Calculated properties

At the RPBE-D3//r2SCAN+rVV10 level, Ta(NMe2)5 adsorbed on bare bixbyite In2O3(111) (adsorbed as the whole molecule, 0.56 per square nanometre) (remark: not checked against measurements; partly dissociated, with a bond stretched by over 18%) shows an E_ad (negative values indicate attraction to the surface) of -1.31 eV. According to vdW-DF2, C2H5SH* on an otherwise adsorbate-free Al(111) facet (adsorbed as the whole molecule, 0.91 per square nanometre) (remark: the same calculation in r2SCAN+rVV10 missed its lab check) has an E_ad (negative values indicate attraction to the surface) of -0.36 eV. At the rev-vdW-DF2//r2SCAN+rVV10 level, ZrCp(NMe2)3 adsorbed on bare anatase TiO2(101) (adsorbed as the whole molecule, 0.52 per square nanometre) (remark: not checked against measurements) shows an E_ad (negative values indicate attraction to the surface) of -1.24 eV. According to RPBE//rev-vdW-DF2, EtCpH(ads) on Rh(111) (EtCpH: 1-ethylcyclopentadiene) (remark: the same calculation in rev-vdW-DF2 missed its lab check) has an adsorption energy, with more negative values meaning stronger binding of -0.50 eV and a formation energy referenced to gas-phase CH₄ and H₂ of 7.44 eV. At the optB88-vdW//rev-vdW-DF2 level, Ir(111) with adsorbed CH₂CO (remark: the same calculation in rev-vdW-DF2 missed its lab check) shows an adsorption energy, with more negative values meaning stronger binding of -1.75 eV and a formation energy (gas-phase references: CH₄, H₂O, H₂) of 2.03 eV. At the ωB97M-V//r2SCAN+rVV10 level, CF2 adsorbed on α-quartz SiO2(0001) with 9.7 geminal silanols per nm² (coverage 0.70 per nm², intact) (remark: the same calculation in r2SCAN+rVV10 missed its lab check; at best metastable, as a reacted form is lower in r2SCAN+rVV10) shows an E_ad (negative values indicate attraction to the surface) of -0.22 eV. At the RPBE-D3//r2SCAN+rVV10 level, ClF₃(ads) on a-InGaZnO₄, OH site density 6.9 /nm² (adsorbed as the whole molecule, 0.86 per square nanometre) (remark: not checked against measurements; one small patch, and a learned potential made the glass; the surface is metastable, as it has a lower form; at best metastable, as a reacted form is lower in r2SCAN+rVV10) shows an E_ad (negative values indicate attraction to the surface) of -0.90 eV. At the CCSD(T)-corrected RPA+rSE//r2SCAN+rVV10 level, the AlCl₃/β-Si₃N₄(0001) adsorption system, bare surface (adsorbed as the whole molecule, 0.67 per square nanometre) (remark: not checked against measurements; counts from the monomer, though the vapour can be largely dimers; the surface is metastable, as it has a lower form; at best metastable, as a reacted form is lower in r2SCAN+rVV10) shows an E_ad (negative values indicate attraction to the surface) of -4.12 eV.